Calculated properties

r2SCAN run on Ga2 Mg3 O6 (#160) finished: volume = 11 Å^3/atom